DFT results

compound; space group; method; magnetic moment per atom [μ_B/atom]
Cd2AsCl2; P21/c; r²SCAN; 0.00